{"compound": "rhombohedral Zr4C3P", "space_group": "No. 166", "method": "hybrid DFT (HSE06)", "wavenumber of the lowest-lying optical phonon at the Brillouin zone centre (negative if imaginary) [cm^-1]": 119.2}